Calculations on KBaAu2 (Fm-3m) with DFT (PBEsol) yield a density of 8.12 g/cc and a DOS at E_F of 0.62 per eV per atom.
With HSE06+D3, we obtain for BiBr3 (R-3) an E_form of -0.76 eV per atom. In experiments on BiBr3 (P21/c), the formation enthalpy is -63 kcal/mol, or -0.683 eV/atom (298 K).
Calculations on YbCuSn (P63mc) with r2SCAN meta-GGA yield an E_form of -0.53 eV per atom.
Calculations on Li6TlPo (R-3m) with DFT (PBEsol) yield a line resistivity at 8 nm linewidth and 300 K (square cross-section) of 63.2 uOhm cm.
Calculations on Mn3Pd3Si2As (P-62m) with r2SCAN meta-GGA yield a spin polarisation P of the electric current of 76 %, a minimum plasma energy ħω_p over all directions of 3.25 eV, a ħω_p (largest principal component) of 3.26 eV, a ρλ product of 25.3 10⁻¹⁶ Ω m², a best-axis ρλ product of 25.1 10⁻¹⁶ Ω m² and a ρλ along the worst axis of 25.5 10⁻¹⁶ Ω m².
Calculations on Pb2Ti3O8 (C2/m) with r²SCAN+rVV10 yield an E_form of -2.74 eV per atom.
With r2SCAN meta-GGA, we obtain for TiPN3 (C2/m) a net magnetization of 0.00 μB per atom.
With r2SCAN meta-GGA, we obtain for TlAs2O6 (P-31m) a net magnetization of 0.00 μB per atom.